{"formula": "ordered Hg0.5Cd0.5Se", "sg": "P-4m2", "case": "Cu at an interstitial site (Cu_i)", "xc": "a hydrogen-like model (on r2SCAN+rVV10's band mass)", "remark": "a hydrogen-like estimate", "donor ionization energy [eV]": 0.00, "depth of the deepest CTL from the closest band edge [eV]": 0.00}
{"formula": "Mg2HgTe3", "sg": "Cc", "case": "interstitial Be", "xc": "r2SCAN+rVV10, against HSE06's band edges", "donor ionization energy [eV]": 1.01, "depth of the deepest CTL from the closest band edge [eV]": 1.01}
{"formula": "Cu2GaAlS4", "sg": "I-4", "case": "Li at an interstitial site (Li_i)", "xc": "r2SCAN, against HSE06's band edges", "donor ionization energy [eV]": 0.37, "energy of the defect's acceptor level (E_VBM = 0) [eV]": 2.24, "depth of the deepest CTL from the closest band edge [eV]": 0.37}
{"formula": "Ag2Ga2SeS3", "sg": "C2", "case": "Na on the Ga site (NaGa)", "xc": "r2SCAN, against HSE06's band edges", "donor ionization energy [eV]": 1.68, "energy of the defect's acceptor level (E_VBM = 0) [eV]": 0.80, "depth of the deepest CTL from the closest band edge [eV]": 0.80}